First-principles data

Si2Se, neutral Si vacancy (next to 4 Si) in a sheet, 24-atom cell
functional: hybrid DFT (HSE06)
distance between the outermost atomic planes: 6.994 Å
mean outward relaxation of the nearest neighbours around the defect: -0.177 Å
largest displacement magnitude among host-lattice atoms: 0.518 Å

Hf4ZrSTe9, neutral Hf vacancy (site 2 of 4) in a sheet, 30-atom cell
functional: DFT-PBEsol
distance between the outermost atomic planes: 3.828 Å

ordered Hf0.75Zr0.25S0.5Se1.5, neutral vacancy on the Hf sublattice (site 1 of 3) in a sheet, supercell of 36 atoms
functional: DFT (r2SCAN)
distance between the outermost atomic planes: 3.606 Å

CdSn2O2Br2, N substitutional on O in a sheet, 25% N substitution
functional: DFT (r2SCAN)
distance between the outermost atomic planes: 4.132 Å
average nearest-neighbor distance at the 4-coordinate dopant site: 2.181 Å
areal strain based on area per atom: -0.839 %

InGeS3, Te substitutional on S in a sheet, 4.17% Te substitution
functional: hybrid DFT (HSE06)
distance between the outermost atomic planes: 3.823 Å
mean dopant–nearest-neighbour distance: 2.533 Å
areal strain based on area per atom: 1.054 %

NbMo4SSe9, neutral Nb-on-Mo antisite (next to 6 Se) in a sheet, 30-atom cell
functional: DFT (r2SCAN)
distance between the outermost atomic planes: 3.411 Å
mean outward relaxation of the nearest neighbours around the defect: 0.045 Å
largest displacement magnitude among host-lattice atoms: 0.083 Å

HfPtS3Se, P substituting for Se in a sheet, 16.7% P
functional: hybrid DFT (HSE06)
distance between the outermost atomic planes: 3.066 Å
average nearest-neighbor distance at the 3-coordinate dopant site: 2.467 Å
areal strain based on area per atom: 0.185 %

TaS2H (R3m), 2D sheet, 4 monolayers
functional: HSE06+D3
distance between the outermost atomic planes: 22.50 Å
average layer-to-layer distance: 6.422 Å

ZrSHCl (R3m), sheet, 2 layers
functional: HSE06+D3
distance between the outermost atomic planes: 10.01 Å
average layer-to-layer distance: 6.634 Å

Ga6Se5S, neutral vacancy on the Ga sublattice (site 1 of 6) in a sheet, supercell of 36 atoms
functional: DFT (r2SCAN)
distance between the outermost atomic planes: 4.947 Å
mean outward relaxation of the nearest neighbours around the defect: -0.465 Å
largest displacement magnitude among host-lattice atoms: 0.818 Å

ZrSnS2Se2, Al substitutional on Sn in a sheet, 16.7% Al-doped, at an in-plane biaxial strain of -0.5%
functional: DFT-PBEsol
distance between the outermost atomic planes: 3.220 Å
average nearest-neighbor distance at the 6-coordinate dopant site: 2.524 Å
areal strain based on area per atom: 0.000 %

Sb2SSeTe, neutral vacancy on the Se sublattice in a sheet, supercell of 20 atoms
functional: DFT-PBEsol
distance between the outermost atomic planes: 6.921 Å
mean outward relaxation of the nearest neighbours around the defect: -0.121 Å
largest displacement magnitude among host-lattice atoms: 0.328 Å